DFT results

crystal; space group; system; functional; remark; result
Ge3PO4F3; P1; neutral F interstitial, 33-atom cell; HLE16; -; "cell spin magnetic moment 1 μ_B; maximum spin magnetic moment on a single atom 0.472 μ_B"
CsCdBiBr6; P312; In incorporated on the Cd sublattice, 1 of 6 replaced; AM05; -; "cell spin magnetic moment 1 μ_B; maximum spin magnetic moment on a single atom 0.393 μ_B"
NaAuI4O12; P1; Ti substituting for I (site 2 of 4), 1 in 8; vdW-DF2; -; "cell spin magnetic moment 1.004 μ_B; maximum spin magnetic moment on a single atom 0.223 μ_B"
AlSeAt; C2/m; neutral Al-on-Se antisite, 36-atom host supercell; r²SCAN+D3(BJ); -; "cell spin magnetic moment 1 μ_B; maximum spin magnetic moment on a single atom 0.101 μ_B"
CsVMo2O8; P-3; Nb incorporated on the Mo sublattice, 1 of 6 replaced; PBEsol; -; cell spin magnetic moment 5 μ_B
perovskite YGaO3; -; Sr incorporated on the Y sublattice, 1 of 8 replaced; PBEsol; -; "cell spin magnetic moment 1 μ_B; maximum spin magnetic moment on a single atom 0.142 μ_B"
YVO4; Cmcm; Hf incorporated on the Y sublattice, 1 of 6 replaced; r²SCAN+rVV10; -; "cell spin magnetic moment 0.973 μ_B; maximum spin magnetic moment on a single atom 0.174 μ_B"
ordered Rb0.6Li0.4I; Immm; Se incorporated on the I sublattice (4-fold site), 1 of 25 replaced; vdW-DF-C09; -; "cell spin magnetic moment 1 μ_B; maximum spin magnetic moment on a single atom 0.550 μ_B"
Li2CrCl4; C2/c; K incorporated on the Li sublattice (6-fold site), 1 of 8 replaced; LDA; not the ground state; "cell spin magnetic moment 16 μ_B; maximum spin magnetic moment on a single atom 3.704 μ_B"
ordered Ga0.75Al0.25P0.75Sb0.25; P3m1; Ni incorporated on the Al sublattice (next to 3 P and 1 Sb), 1 of 6 replaced; PBEsol; doubtful: the moment doesn't fit the electron count, so bands are partly filled on this k-mesh; "cell spin magnetic moment 0.750 μ_B; maximum spin magnetic moment on a single atom 0.366 μ_B"
Na2ZrF6; P-31m; neutral Na interstitial, 27-atom cell; r2SCAN; -; "cell spin magnetic moment 1 μ_B; maximum spin magnetic moment on a single atom 0.175 μ_B"
cotunnite-type CaF2; -; neutral H in an interstitial position, 24-atom host supercell; PBEsol; -; "cell spin magnetic moment 1 μ_B; maximum spin magnetic moment on a single atom 0.547 μ_B"
LiLa2FeO6; R-3; neutral Fe-on-La antisite, 40-atom host supercell; PBEsol; not the ground state; "cell spin magnetic moment 17 μ_B; maximum spin magnetic moment on a single atom 3.828 μ_B"
Ta2O5; Cmmm; Ru incorporated on the Ta sublattice, 1 of 8 replaced; r2SCAN; -; cell spin magnetic moment 3 μ_B
Y2Se2Te; Immm; P incorporated on the Te sublattice, 1 of 7 replaced; PBEsol; -; "cell spin magnetic moment 1 μ_B; maximum spin magnetic moment on a single atom 0.517 μ_B"
m-LaVO4; -; Ru incorporated on the vanadium sublattice, 1 of 4 replaced; optB88-vdW; -; "cell spin magnetic moment 1 μ_B; maximum spin magnetic moment on a single atom 0.580 μ_B"
Ga3Al5N7P; P3m1; Si substituting for Al (site 2 of 5), 1 in 15; PBEsol+D3(BJ); doubtful; "cell spin magnetic moment 0.005 μ_B; maximum spin magnetic moment on a single atom 0.000 μ_B"
CaZrTeO6; P312; N incorporated on the O sublattice, 1 of 18 replaced; r²SCAN+D3(BJ)-ATM; -; "cell spin magnetic moment 1 μ_B; maximum spin magnetic moment on a single atom 0.718 μ_B"
ordered Cs0.5Li0.5I; Immm; neutral Cs vacancy, 32-atom host supercell; MS-B86bl; -; "cell spin magnetic moment 0.998 μ_B; maximum spin magnetic moment on a single atom 0.102 μ_B"
corundum-type In2O3; -; Li incorporated on the In sublattice, Li doping level: 6.25%; vdW-DF-cx; -; "cell spin magnetic moment 2 μ_B; maximum spin magnetic moment on a single atom 0.182 μ_B"
Na2TlBiI6; R3; neutral I vacancy (site 1 of 2), 30-atom cell; r2SCAN; -; "cell spin magnetic moment 1 μ_B; maximum spin magnetic moment on a single atom 0.467 μ_B"
Y3ScO6; R-3; P incorporated on the O sublattice (site 2 of 2), 1 of 24 replaced; r2SCAN; -; "cell spin magnetic moment 1 μ_B; maximum spin magnetic moment on a single atom 0.518 μ_B"
chalcopyrite CuBSe2; I-42d; Fe substituting for B, 1 in 10; r²SCAN+rVV10; -; "cell spin magnetic moment 5 μ_B; maximum spin magnetic moment on a single atom 3.489 μ_B"
BaYF5; P4/mmm; Gd incorporated on the Y sublattice, 1 of 4 replaced; r2SCAN; -; "cell spin magnetic moment 7 μ_B; maximum spin magnetic moment on a single atom 6.752 μ_B"